Compound, Symmetry, Case, Theory, Result
LaBi2O4Br, P4/mmm, -0.8% uniaxial strain along [100], GGA-PBEsol, "energy relative to the unstrained cell 0.421 meV/atom; uniaxial stress, positive in tension -0.932 GPa"
CGe3Sn2, "P3m1, trigonal", -, MACE-MPA-0 (machine-learned potential), shear modulus (Hill average) 22.86 GPa; Young's modulus (Hill average) 61.05 GPa; elastic constant C11 88.61 GPa; elastic constant C12 47.79 GPa; elastic constant C13 41.32 GPa; elastic constant C33 121.8 GPa